| compound | symmetry | theory | Sommerfeld coefficient γ in r2SCAN [mJ/(mol K²)] |
|---|---|---|---|
| CaRu2Si2 | I4/mmm | r²SCAN with the coupling to phonons | 3.85 |